Calculated properties

crystal & system & method & remark & result \\
\hline
2H-WSe2 (P63/mmc) with V on 2% of the W sites (3.2×10²⁰ cm⁻³) & bulk layered crystal, periodic array of neutral dopants, at the undoped r2SCAN+rVV10 lattice, no spin-orbit coupling & TASK on r2SCAN+rVV10 geometries & the same calculation in HSE06 missed its lab check; the sampled k-points may miss some valleys & optical mass of the pristine host at the same hole density with compensating jellium 0.820 m_e; unscreened plasma energy of the undoped host at the same hole concentration with a jellium background 0.736 eV \\
2H-phase MoS$_2$ (P63/mmc) with 2.08% P-for-S substitution (dopant concentration 7.7×10²⁰ cm⁻³) & layered crystal in bulk form, neutral dopant superlattice, r2SCAN+rVV10 cell parameters of the undoped host, SOC excluded & HSE06 on r2SCAN+rVV10 geometries & this method missed its lab check & rigid-band m*$_{opt}$ of the dopant-free host at matched hole concentration 0.802 m_e; ħω_p (unscreened, undoped host in the RBA, equal hole density) 1.15 eV \\